Calculated properties

- hydroxylated m-HfO2(-111) slab with 2.3 singly coordinated and 2.3 bridge-bonded OH groups per nm² of surface, F atom (bonded to Si, and to Hf of the surface) of intact adsorbed SiF2, adsorbate coverage of 0.76 per nm²: r2SCAN on r2SCAN+rVV10 geometries Bader charge on F in the ground state -0.86 e, net Bader charge of the core-ionized fluorine atom, core-hole charge included -0.07 e, core-hole-induced increase in the adsorbate's Bader electron count (overestimates CT) 0.23
- β-Si3N4 (0001) surface without adsorbates, F atom (bonded to Si of the surface; F-surface Si 1.58 Å; one of 2 alike) of the adsorbed product of the step WF5* → WF4* + F* (earlier: WF6 dissociates at its bond to F), adsorbate coverage of 0.67 per nm²: r2SCAN on r2SCAN+rVV10 geometries (remark: the surface is metastable, as it has a lower form; the product may have lower forms) Bader charge on F in the ground state -0.84 e, net Bader charge of the core-ionized fluorine atom, core-hole charge included -0.04 e, core-hole-induced increase in the adsorbate's Bader electron count (overestimates CT) 0.20, CLS_max − CLS_min for F 1s over like atoms (initial state) 0.10 eV